Computed values

Formula  Symmetry  Theory  Result
NiHf2AsP  P63/mmc  GGA-PBEsol  elastic constant C33 198.3 GPa; elastic constant C44 114.7 GPa; Poisson's ratio (Hill average) 0.284; longitudinal speed of sound in a polycrystal 5.104 km/s; transverse speed of sound in a polycrystal 2.803 km/s; elastic Debye temperature 369.7 K
W3V3N4  P4mm  GGA-PBEsol  elastic constant C33 607.0 GPa; elastic constant C44 163.2 GPa; Poisson's ratio (Hill average) 0.266; longitudinal speed of sound in a polycrystal 6.956 km/s; transverse speed of sound in a polycrystal 3.930 km/s; elastic Debye temperature 599.3 K
TaIrCo  P63/mmc  HISS  elastic constant C33 610.7 GPa; elastic constant C44 143.7 GPa; Poisson's ratio (Hill average) 0.286
SnCuAg  I4/mmm  GGA-PBEsol  elastic constant C33 166.7 GPa; elastic constant C44 9.50 GPa; Poisson's ratio (Hill average) 0.399; longitudinal speed of sound in a polycrystal 3.590 km/s; transverse speed of sound in a polycrystal 1.470 km/s; elastic Debye temperature 189.6 K